Calculated properties

## otherwise bare Si(001)-(2×1) strained +1.5% in plane, reaction SiH2* → SiH* + H* (decomposition of an adsorbed fragment; the group's H moves to a surface Si atom that is two bonds from its site) bridging the two atoms of one dimer (Si and Si), 2.44 nm² cell
transition-state theory on rev-vdW-DF2//r2SCAN+rVV10 results
remark: r2SCAN+rVV10 missed its lab check on barriers; the path was followed in a higher electronic state
common logarithm of the reaction rate constant over the barrier (s⁻¹) at T = 400 °C: 4.9
common logarithm of the reaction rate constant over the barrier (s⁻¹) at T = 600 °C: 6.7
common logarithm of the reaction rate constant over the barrier (s⁻¹) at T = 800 °C: 7.9
common logarithm of the reaction rate constant over the barrier (s⁻¹) at T = 1000 °C: 8.7

## hydroxylated α-cristobalite SiO2(101) with 4.9 single silanols per nm², reaction O-Hf(NEtMe)(OH)2* + H2O → O-Hf(OH)3* + HNEtMe (co-reactant's ligand exchange; following O-H* + Hf(NEtMe)4 → O-Hf(NEtMe)3* + HNEtMe and then O-Hf(NEtMe)3* + H2O → O-Hf(NEtMe)2(OH)* + HNEtMe and then O-Hf(NEtMe)2(OH)* + H2O → O-Hf(NEtMe)(OH)2* + HNEtMe; the grafted Hf is bonded to one O and one OH of the surface), 1.63 nm² cell
transition-state theory on HSE06-D3(BJ)//r2SCAN+rVV10 results
remark: r2SCAN+rVV10 missed its lab check on barriers
log10 k (s⁻¹) for barrier crossing from the adsorbed state, 100 °C: 11.4
log10 k (s⁻¹) for barrier crossing from the adsorbed state, 200 °C: 11.5
log10 k (s⁻¹) for barrier crossing from the adsorbed state, 300 °C: 11.6
log10 k (s⁻¹) for barrier crossing from the adsorbed state, 400 °C: 11.7

## otherwise hydrogen-covered silicon (001)-(2×1) surface, reaction H* + Br* → HBr(g) (recombinative desorption) at the two atoms of one dimer (Si-H and Ge-Br), 2.36 nm² cell
transition-state theory on ωB97M-V//r2SCAN+rVV10 results
remark: r2SCAN+rVV10 missed its lab check on barriers; the products lie above the transition state; the saddle may be that of another motion
common logarithm of the reaction rate constant over the barrier (s⁻¹) at T = 400 °C: -4.6
common logarithm of the reaction rate constant over the barrier (s⁻¹) at T = 600 °C: -0.2
common logarithm of the reaction rate constant over the barrier (s⁻¹) at T = 800 °C: 2.5
common logarithm of the reaction rate constant over the barrier (s⁻¹) at T = 1000 °C: 4.4